Simulation summary

compound & space group & case & functional & remark & nuclear quadrupole coupling constant CQ of ⁷³Ge [MHz] & η_EFG & Voronoi spin population of the atom [electrons] & integrated s spin density inside the atomic PAW sphere [electrons] & Np↑ − Np↓ in the atom's PAW sphere [electrons] & d-orbital spin population in the atom's PAW sphere [electrons] \\
\hline
rutile GeO2 & P42/mnm & N on O's site next to a vacancy of O, charge 0, spin 1/2, about C2v symmetry, nucleus: Ge with 1 N at 1.88 Å and 5 O at 1.90 to 1.98 Å, 6.25 Å from the atom with the most spin & hybrid DFT (HSE06) & this charge is never the stable one & -15.5 & 0.66 & 0.025 & 0.017 & 0.012 & 0.002 \\